Ca2MoO4 [Fd-3m] / r²SCAN / ρ 4.06 g/cm3 / E_compound − E_competing phases 222 meV atom⁻¹ / E_coh per atom 5.62 eV/atom
monoclinic Ta₃SrO₄ [C2/m] / r²SCAN / ρ 9.95 g/cm3 / E_compound − E_competing phases 66 meV atom⁻¹ / E_coh per atom 7.14 eV/atom / Fermi-level density of states 0.30 per eV per atom
SrCaFe2As3P [Pm] / GGA-PBEsol / ρ 5.45 g/cm3 / E_compound − E_competing phases 65 meV atom⁻¹ / Fermi-level density of states 0.44 per eV per atom
monoclinic SrBa₂Ge₂ [P2₁/c] / r²SCAN / ρ 4.69 g/cm3 / E_compound − E_competing phases 32 meV atom⁻¹ / E_coh per atom 3.38 eV/atom / Fermi-level density of states 0.53 per eV per atom
CuI [P21/m] / r²SCAN+rVV10 / ρ 6.01 g/cm3 / E_coh per atom 2.96 eV/atom; vs measured: CuI (F-43m): cohesive energy 2.65 eV per atom; CuI (marshite, F-43m): density 5.71 g/cm³ (X-ray density from cell)
triclinic AlCo₂LaO₅ [P1] / r²SCAN+U / ρ 6.34 g/cm3 / E_compound − E_competing phases 51 meV atom⁻¹
cubic Fe₄Cu₃SmO₁₂ [Im3̄] / r²SCAN+U / ρ 6.24 g/cm3 / E_compound − E_competing phases 6 meV atom⁻¹
monoclinic SiAs₂Se₅ [C2/m] / r²SCAN / ρ 4.41 g/cm3 / E_compound − E_competing phases 39 meV atom⁻¹ / E_coh per atom 3.13 eV/atom
tetragonal Cr₂ZnRb₂Se₄ [P4₂/nnm] / r²SCAN+rVV10 / ρ 4.52 g/cm3 / E_compound − E_competing phases 111 meV atom⁻¹ / E_coh per atom 3.31 eV/atom
triclinic Nb₂TiO₄ [P1̄] / r²SCAN+U / ρ 5.76 g/cm3
Hf3Si8 [Pmn21], no spin / r²SCAN / ρ 6.24 g/cm3 / E_coh per atom 5.44 eV/atom / Fermi-level density of states 0.216 per eV per atom
orthorhombic RhBa₃As₃ [Cmcm] / r²SCAN / ρ 5.77 g/cm3 / E_compound − E_competing phases 248 meV atom⁻¹ / E_coh per atom 3.84 eV/atom / Fermi-level density of states 0.41 per eV per atom
monoclinic Fe₃CrAs₃ [P2₁/m] / r²SCAN+rVV10 / ρ 7.06 g/cm3 / E_compound − E_competing phases 71 meV atom⁻¹ / E_coh per atom 4.08 eV/atom / Fermi-level density of states 0.48 per eV per atom
triclinic V₂SrO₄Se₂ [P1] / r²SCAN / ρ 4.45 g/cm3 / E_compound − E_competing phases 63 meV atom⁻¹ / E_coh per atom 5.31 eV/atom / Fermi-level density of states 0.17 per eV per atom
monoclinic CoKSe₂ [C2/c] / r²SCAN+rVV10 / ρ 4.00 g/cm3 / E_compound − E_competing phases 88 meV atom⁻¹ / E_coh per atom 3.50 eV/atom
BiFe2TaO8 [Imm2] / r²SCAN+U / ρ 7.48 g/cm3